DFT results

crystal	space group	case	theory	remark	result
MgCu2	I4/mmm	+3% uniaxial strain parallel to [100]	PET-MAD-S 1.6 (machine-learned potential)	-	energy relative to the unstrained cell 0.595 meV/atom; uniaxial stress, positive in tension 0.500 GPa
PdAuSn2	P-3m1	+1% uniaxial strain along [0001]	CHGNet 0.3.0 (machine-learned potential)	-	energy relative to the unstrained cell 0.228 meV/atom; uniaxial stress, positive in tension 0.241 GPa
rock salt barium sulfide	-	-2% uniaxial strain parallel to [001]	DFT-PBEsol	-	energy relative to the unstrained cell 4.479 meV/atom; uniaxial stress, positive in tension -2.269 GPa
Ge2Sb2Te5 (GST)	Cm	ε_biax = +3% in the (001) plane	DFT-PBEsol	doubtful	energy relative to the unstrained cell 15.52 meV/atom
LiOH	P4/nmm	+1.5% uniaxial strain along [100], other dimensions held	MACE-MPA-0+D3(BJ) (machine-learned potential)	-	energy relative to the unstrained cell 0.457 meV/atom; uniaxial stress, positive in tension 1.096 GPa
ordered Si0.5Ge0.5	P3m1	+1.2% uniaxial strain parallel to [11-20]	PET-OMat-S (machine-learned potential)	-	energy relative to the unstrained cell 1.195 meV/atom; uniaxial stress, positive in tension 1.494 GPa
rutile TiO2	P42/mnm	-1% biaxial strain in the (001) plane	GFN1-xTB (tight binding)	-	energy relative to the unstrained cell 1.460 meV/atom; mean in-plane stress, positive in tension -2.560 GPa
AgNbO3	P4/mbm	-2% biaxial strain in the (001) plane	MACE-MPA-0 (machine-learned potential)	-	energy relative to the unstrained cell 9.833 meV/atom; mean in-plane stress, positive in tension -6.405 GPa
SrLaCuO4	Cmmm	(001) biaxial strain, ε∥ = -2.4%, ε⊥ = 0	PET-OMAD-S (machine-learned potential)	-	energy relative to the unstrained cell 15.29 meV/atom; mean in-plane stress, positive in tension -8.323 GPa
Zr4V4W3Re	C2/m	+2% uniaxial strain parallel to [100]	AM05	-	energy relative to the unstrained cell 3.314 meV/atom; uniaxial stress, positive in tension 3.094 GPa
stannite CZTSe	-	ε_biax = +1% in the (100) plane	DFT (r2SCAN)	-	energy relative to the unstrained cell 0.988 meV/atom; mean in-plane stress, positive in tension 0.691 GPa
ordered Sn0.25Ge0.25Si0.5O2	Pm	+1.6% uniaxial strain parallel to [001]	MACE-MPA-0 (machine-learned potential)	-	energy relative to the unstrained cell 1.709 meV/atom; uniaxial stress, positive in tension 3.596 GPa
PdNiGe2	Pmn21	ε_biax = -0.75% in the (001) plane	PET-OMat-S (machine-learned potential)	-	energy relative to the unstrained cell 0.858 meV/atom; mean in-plane stress, positive in tension -1.214 GPa
SmPtSi3	I4mm	ε_biax = -1% in the (001) plane	SevenNet-l3i5 (machine-learned potential)	-	energy relative to the unstrained cell 1.334 meV/atom; mean in-plane stress, positive in tension -1.203 GPa
NiAs-type PtSn	P63/mmc	-2% uniaxial strain along [11-20]	MACE-MPA-0 (machine-learned potential)	-	energy relative to the unstrained cell 1.926 meV/atom; uniaxial stress, positive in tension -1.426 GPa
SnSTe	-	sheet, -0.5% biaxial strain in its plane	SevenNet-0 (machine-learned potential)	-	energy relative to the unstrained cell 0.109 meV/atom; mean in-plane stress, positive in tension -0.234 N/m
WC-type niobium nitride	P-6m2	ε_biax = +1.5% in the (11-20) plane	SevenNet-l3i5 (machine-learned potential)	-	energy relative to the unstrained cell 10.81 meV/atom; mean in-plane stress, positive in tension 10.29 GPa
α-molybdenum ditelluride	-	ε_biax = +1% in the (0001) plane	rev-vdW-DF2	-	energy relative to the unstrained cell 2.207 meV/atom; mean in-plane stress, positive in tension 1.453 GPa
RuPdGe2	P21	ε_biax = +1.2% in the (001) plane	DFT-PBE	-	energy relative to the unstrained cell 1.928 meV/atom; mean in-plane stress, positive in tension 1.708 GPa
GaN (gallium nitride)	-	(11-20) biaxial strain, ε∥ = +3.6%, ε⊥ = 0	Tersoff (force field)	-	energy relative to the unstrained cell 40.98 meV/atom; mean in-plane stress, positive in tension 14.82 GPa
rhombohedral LaAlO3	R-3c	+2.4% uniaxial strain along [1-100], other dimensions held	MACE-MPA-0 (machine-learned potential)	-	energy relative to the unstrained cell 6.701 meV/atom; uniaxial stress, positive in tension 7.871 GPa
In2GaAlSb4	P3m1	+2.4% biaxial strain in the (0001) plane, other dimensions held	DFT-PBEsol	-	energy relative to the unstrained cell 11.97 meV/atom; mean in-plane stress, positive in tension 2.405 GPa
ordered Cd0.375Hg0.375Zn0.25Se	Cmm2	(001) biaxial strain, ε∥ = +2.4%, ε⊥ = 0	PET-OMat-S (machine-learned potential)	-	energy relative to the unstrained cell 9.485 meV/atom; mean in-plane stress, positive in tension 2.104 GPa
Mn3PtO	P-4m2	+1.6% uniaxial strain along [110]	MACE-MPA-0 (machine-learned potential)	doubtful	energy relative to the unstrained cell 0.679 meV/atom; uniaxial stress, positive in tension 0.857 GPa
Ge7C	P3m1	ε_biax = +0.8% in the (0001) plane	DFT (r2SCAN)	-	energy relative to the unstrained cell 1.438 meV/atom; mean in-plane stress, positive in tension 1.544 GPa
NaMnH3	Pm-3m	ε_biax = -0.75% in the (111) plane	DFT-PBE	not the ground state; doubtful: it includes the strain energy of another functional's geometry	energy relative to the unstrained cell 1.968 meV/atom
ordered Cd0.5Hg0.5S0.5Te0.5	P3m1	-1.2% uniaxial strain parallel to [0001]	DFT-PBEsol	-	energy relative to the unstrained cell 0.827 meV/atom; uniaxial stress, positive in tension -0.699 GPa
GdAgGe	P-62m	ε_biax = +1.6% in the (0001) plane	PET-OMat-S (machine-learned potential)	-	energy relative to the unstrained cell 3.187 meV/atom; mean in-plane stress, positive in tension 1.441 GPa
Ni3Ag3Sn2	Amm2	ε_biax = -1% in the (001) plane	PET-OMat-S (machine-learned potential)	-	energy relative to the unstrained cell 0.999 meV/atom; mean in-plane stress, positive in tension -0.976 GPa
KTaO3 (potassium tantalate)	Pm-3m	ε_biax = -2% in the (001) plane	PET-OMat-S (machine-learned potential)	-	energy relative to the unstrained cell 15.94 meV/atom; mean in-plane stress, positive in tension -10.28 GPa
ordered Rb0.5K0.5NbO3	P4/mmm	+0.8% uniaxial strain parallel to [001]	DFT-PBEsol	-	energy relative to the unstrained cell 0.953 meV/atom; uniaxial stress, positive in tension 2.932 GPa
Sn2Si3C4Ge	Cm	+1% biaxial strain in the (001) plane	DFT (r2SCAN)	-	energy relative to the unstrained cell 2.989 meV/atom; mean in-plane stress, positive in tension 3.195 GPa